Calculated properties

## Sr₂Pd₆GaSn [C2/m]
r2SCAN results
energy of formation: -0.62 eV per atom

## Mn₂WSe₄ [P1]
r2SCAN results
energy of formation: -0.54 eV per atom